DFT results

Within PBEsol, orthorhombic Ta3W5 (space group No. 47) is found to have a heat of formation of -0.08 eV/atom.